Computed values

## ScNi (Pm-3m)
DFT (PBEsol) results
magnetic moment per atom: 0.00 Bohr magnetons per atom